We ran DD-PBE0 on HSE06 geometries on Mg on Si's site in 3C-SiC (space group F-43m) (3C polytype, charge 0, spin 1, about C3v symmetry, nucleus: C with 3 Si at 1.84 to 1.86 Å and 1 Mg at 2.14 Å, with the most spin, mean of 3 alike) and found that its ¹³C Fermi contact term a is 16.4 MHz, its axial component b of the carbon-13 hyperfine tensor (A∥ = a + 2b) is 19.3 MHz and its spin density integrated over the atom's Voronoi cell is 0.406 electrons.